{"compound": "Cd2Be2S3Se", "space_group": "R3m, no. 160", "system": "under uniaxial strain of -1.5% in the [1-100] direction", "method": "SOGGA11", "calculated bandgap [eV]": 1.72}